Calculated properties

Ni₆Au₂Sn₇Pb₅ (Pm) by DFT-r2SCAN → average bond length from Sn to its 4 closest atoms 2.726 Å, average bond length from Pb to its 4 closest atoms 2.767 Å
CaSn4O9 (C2) by DFT-HSE06 → average bond length from Sn to its 4 closest atoms 1.990 Å
Ni₆Au₂Sn₉Pb₃ (Pm) by DFT-r2SCAN → average bond length from Sn to its 4 closest atoms 2.706 Å, average bond length from Pb to its 4 closest atoms 2.768 Å
Ni₆SnGeSe₈ (Imm2) by DFT-r2SCAN → average bond length from Sn to its 4 closest atoms 2.596 Å
SnSeS (Pc) by r2SCAN+D3(BJ) → average bond length from Sn to its 4 closest atoms 2.482 Å
MgYRh2SnSi (C2/m) by DFT-r2SCAN → average bond length from Sn to its 4 closest atoms 2.706 Å, average bond length from Si to its 4 closest atoms 2.448 Å
BaAgAlGaSn (C2) by DFT-r2SCAN → average bond length from Sn to its 4 closest atoms 2.860 Å
SnSi₂N₄ (P2₁/m) by DFT-PBEsol → average bond length from Sn to its 4 closest atoms 2.011 Å
Ag₄SnSiS₂Te₄ (Cm) by DFT-HSE06 → average bond length from Sn to its 4 closest atoms 2.629 Å, average bond length from Si to its 4 closest atoms 2.347 Å
SnSiGe2C4 (I212121) by DFT-HSE06 → average bond length from Sn to its 4 closest atoms 2.136 Å
Cd₂SnGeP₂As₂ (C2) by DFT-r2SCAN → average bond length from Sn to its 4 closest atoms 2.572 Å, average bond length from Ge to its 4 closest atoms 2.393 Å
SnPb₂TeO₄Br₂ (Amm2) by DFT-HSE06 → average bond length from Sn to its 4 closest atoms 2.254 Å
MgSnGeO₃ (Cm) by DFT-r2SCAN → average bond length from Sn to its 4 closest atoms 2.179 Å, average bond length from Ge to its 4 closest atoms 2.053 Å